Computed values

crystal  symmetry  case  functional  remark  mean phonon-defect scattering rate τ⁻¹ at 2 THz from the force-constant perturbation V_K alone [ns⁻¹]  mean phonon-defect scattering rate τ⁻¹ at 3 THz from the force-constant perturbation V_K alone [ns⁻¹]  mean phonon-defect scattering rate τ⁻¹ at 4 THz from the force-constant perturbation V_K alone [ns⁻¹]  mean phonon-defect scattering rate τ⁻¹ at 6 THz from the force-constant perturbation V_K alone [ns⁻¹]  mean phonon-defect scattering rate τ⁻¹ at 8 THz from the force-constant perturbation V_K alone [ns⁻¹]  mean phonon-defect scattering rate τ⁻¹ at 12 THz from the force-constant perturbation V_K alone [ns⁻¹]
4H-SiC  P63mc  Sb on Si's site, 4H polytype, hexagonal (h) Si site, charge +1, no free-carrier scattering, 1e20 defects/cm³  r2SCAN + T-matrix and Boltzmann transport  this method missed its lab check on dopants that give free carriers; the defect's scattering is probably a little low  0.013  0.084  0.35  3.4  30  19